Formula; Space group; Functional; Bulk elastic modulus [GPa]
tetragonal Zn2TiTe4; I-42m, No. 121; PET-OMAD-S (machine-learned potential); 26
Mo2Zr2S5Te3; P3m1; r2SCAN+rVV10; 41